According to DFT (LDA), La-doped, O-deficient tetragonal ZrO2 (P42/nmc) with La on 6.25% of cation sites and compensating vacancies on 1.56% of O sites (zero pressure, one Zr30La2O63 SQS) (remark: the same calculation in r2SCAN+rVV10 missed its lab check) has an energy relative to the polar orthorhombic Pca2_1 phase of -16.0 meV per formula unit.
According to DFT (r2SCAN), antipolar orthorhombic (Pbca) ZrO2 with Gd on 18.8% of the cation sites and compensating vacancies on 4.69% of the O sites (stress-free, one quasi-random Zr26Gd6O61 cell) (remark: not checked against measurements; the polar phase is strongly distorted; a more distorted form of the stress-free polar phase is lower; the antipolar phase is strongly distorted; a more distorted form of the stress-free antipolar phase is lower) has an energy relative to the polar orthorhombic Pca2_1 phase of -12.4 meV per formula unit.
At the DFT (PBEsol) level, tetragonal (P42/nmc) ZrO2 with Ca on 9.38% of the cation sites and compensating vacancies on 4.69% of the O sites (stress-free, one quasi-random Zr29Ca3O61 cell) (remark: the same calculation in r2SCAN+rVV10 missed its lab check; the polar phase is strongly distorted) shows an energy relative to the polar orthorhombic Pca2_1 phase of -53.1 meV per formula unit.
At the HSE06 on r²SCAN+rVV10 geometries level, tetragonal (P42/nmc) ZrO2 with N on 6.25% of the anion sites and compensating vacancies on 3.12% of the O sites (stress-free, Zr32O58N4 cell) (remark: the same calculation in r2SCAN+rVV10 missed its lab check; the polar phase is strongly distorted; a more distorted form of the stress-free polar phase is lower) shows an energy relative to the polar orthorhombic Pca2_1 phase of -16.4 meV per formula unit.
At the DFT (PBEsol) level, antipolar orthorhombic (Pbca) ZrO2 with La on 12.5% of the cation sites and compensating vacancies on 3.12% of the O sites, with the dopants clustered on neighbouring sites (σ = 0, Zr28La4O62 supercell) (remark: not checked against measurements; the polar phase is strongly distorted) shows an energy relative to the polar orthorhombic Pca2_1 phase of -11.1 meV per formula unit.
According to DFT (PBEsol), monoclinic Hf0.5Zr0.5O2 (P21/c) alloyed with Lu and Ta at 12.5% and 12.5% of the metal sites, respectively (zero pressure, one Hf12Zr12Lu4Ta4O64 SQS) (remark: not checked against measurements) has an energy relative to the polar orthorhombic Pca2_1 phase of -46.7 meV per formula unit.
According to DFT (PBEsol), monoclinic (P21/c) ZrO2 with Y on 6.25% of the cation sites and compensating vacancies on 1.56% of the O sites (stress-free, one quasi-random Zr30Y2O63 cell) (remark: not checked against measurements) has an energy relative to the polar orthorhombic Pca2_1 phase of -43.8 meV per formula unit.
According to DFT (LDA), HfO2:Fe (6.25 cat%) in the monoclinic P21/c phase with compensating V_O on 1.56% of sites (zero pressure, one Hf30Fe2O63 SQS) (remark: not checked against measurements) has an energy relative to the polar orthorhombic Pca2_1 phase of -53.0 meV per formula unit.
According to HSE06 on r²SCAN+rVV10 geometries, the tetragonal polymorph of Hf0.5Zr0.5O2 (P42/nmc) with 12.5% of its cation sites taken by In and 12.5% by Nb (zero pressure, one Hf12Zr12In4Nb4O64 SQS) (remark: the same calculation in r2SCAN+rVV10 missed its lab check) has an energy relative to the polar orthorhombic Pca2_1 phase of 30.0 meV per formula unit.
According to DFT (LDA), monoclinic (P21/c) Hf0.5Zr0.5O2 with Ge on 6.25% of the cation sites (stress-free, one quasi-random Hf15Zr15Ge2O64 cell) (remark: not checked against measurements) has an energy relative to the polar orthorhombic Pca2_1 phase of -40.2 meV per formula unit.
According to DFT (PBEsol), antipolar Pbca ZrO2 with cation-site fractions of 12.5% Ta and 3.12% compensating vacancies (zero pressure, one Zr27Ta4O64 SQS) (remark: not checked against measurements) has an energy relative to the polar orthorhombic Pca2_1 phase of -10.2 meV per formula unit.
At the HSE06 on r²SCAN+rVV10 geometries level, monoclinic HfO2 (P21/c) alloyed with Y and Ta at 12.5% and 12.5% of the metal sites, respectively (zero pressure, one Hf24Y4Ta4O64 SQS) (remark: not checked against measurements) shows an energy relative to the polar orthorhombic Pca2_1 phase of -48.8 meV per formula unit.
According to r²SCAN+rVV10, P21/c monoclinic Hf0.5Zr0.5O2 with 3.12% Al and 3.12% Y cation-site substitution and 1.56% compensating O-site vacancies (zero pressure, one Hf15Zr15AlYO63 SQS) (remark: not checked against measurements) has an energy relative to the polar orthorhombic Pca2_1 phase of -36.2 meV per formula unit.
According to DFT (PBEsol), monoclinic HfO2 (P21/c) alloyed with Sc and Ta at 3.12% and 3.12% of the metal sites, respectively (zero pressure, one Hf30ScTaO64 SQS) (remark: not checked against measurements) has an energy relative to the polar orthorhombic Pca2_1 phase of -61.5 meV per formula unit.
According to DFT (r2SCAN), Mg-doped, O-deficient tetragonal HfO2 (P42/nmc) with Mg on 6.25% of cation sites and compensating vacancies on 3.12% of O sites (zero pressure, one Hf30Mg2O62 SQS) (remark: the same calculation in r2SCAN+rVV10 missed its lab check; the tetragonal cell is distorted, and is tetragonal only on average) has an energy relative to the polar orthorhombic Pca2_1 phase of 17.1 meV per formula unit.
According to HSE06 on r²SCAN+rVV10 geometries, t-phase HfO2 (space group P42/nmc) with 9.38 cation% Ce (zero pressure, one Hf29Ce3O64 SQS) (remark: the same calculation in r2SCAN+rVV10 missed its lab check) has an energy relative to the polar orthorhombic Pca2_1 phase of 55.2 meV per formula unit.
At the r²SCAN+rVV10 level, tetragonal (P42/nmc) Hf0.25Zr0.75O2 with uncompensated O vacancies on 4.69% of the O sites (zero pressure, one Zr24Hf8O61 SQS) (remark: this method missed its lab check) shows an energy relative to the polar orthorhombic Pca2_1 phase of 27.4 meV per formula unit.
According to DFT (PBEsol), monoclinic (P21/c) Hf0.5Zr0.5O2 with Gd on 6.25% of the cation sites and Ta on 6.25% of the cation sites (stress-free, one quasi-random Hf14Zr14Gd2Ta2O64 cell) (remark: not checked against measurements) has an energy relative to the polar orthorhombic Pca2_1 phase of -47.7 meV per formula unit.
At the DFT (LDA) level, Sn-doped monoclinic HfO2 (P21/c) with 12.5% of cation sites substituted (zero pressure, one Hf28Sn4O64 SQS) (remark: not checked against measurements) shows an energy relative to the polar orthorhombic Pca2_1 phase of -38.4 meV per formula unit.
At the HSE06 on r²SCAN+rVV10 geometries level, P42/nmc-phase ZrO2 with 3.12% Gd and 3.12% Sc cation substitution, compensated by vacancies on 1.56% of the O sites (zero pressure, one Zr30GdScO63 SQS) (remark: the same calculation in r2SCAN+rVV10 missed its lab check) shows an energy relative to the polar orthorhombic Pca2_1 phase of 5.9 meV per formula unit.
At the r²SCAN+rVV10 level, orthorhombic Pbca (antipolar) Hf0.5Zr0.5O2 doped with Sc at a 6.25% cation-site fraction and O-deficient through 1.56% compensating and 3.12% uncompensated O-site vacancies (zero pressure, one Hf15Zr15Sc2O61 SQS) (remark: not checked against measurements) shows an energy relative to the polar orthorhombic Pca2_1 phase of -13.9 meV per formula unit.